First-principles data

compound & symmetry & method & net magnetic moment μ [μB/atom] \\
\hline
tetragonal Sr$_2$HgPb & I4/mmm & r2SCAN+rVV10 & 0.00 \\
anticotunnite cesium sulfide & - & r2SCAN+rVV10 & 0.00 \\
orthorhombic rubidium bismuth molybdate & Pccm & r2SCAN meta-GGA & 0.00 \\
Ba2PdRhN2 & Pmmm & r2SCAN meta-GGA & 0.00 \\
orthorhombic K$_2$NaBP$_2$ & Immm & r2SCAN meta-GGA & 0.00 \\
rhombohedral K$_2$Ti(OH)$_6$ & R-3 & r2SCAN meta-GGA & 0.00 \\
CsPt2P2 & I4/mmm & r2SCAN meta-GGA & 0.00 \\
rock-salt sodium bromide & Fm-3m & r2SCAN meta-GGA & 0.00 \\
hexagonal Ti$_2$GeN & P6$_3$/mmc & GGA-PBEsol & 0.00 \\
Ag2MgGeTe4 & I-4 & r2SCAN+rVV10 & 0.00 \\
tetragonal ordered LuOI$_{0.5}$Cl$_{0.5}$ & P4mm & rev-vdW-DF2 & 0.00 \\
orthorhombic Pa$_3$Co$_4$Ni$_2$Ga$_5$ & Immm & r2SCAN meta-GGA & 0.00 \\
monoclinic potassium hydrosulfide & P2$_1$/m & r2SCAN+rVV10 & 0.00 \\
orthorhombic LiTi$_2$Si$_2$ & Immm & GGA-PBE & 0.00 \\
orthorhombic BeAlB$_4$ & Cmmm & GGA-PBE & 0.00 \\
Ti5ON4 & Immm & r2SCAN meta-GGA & 0.00 \\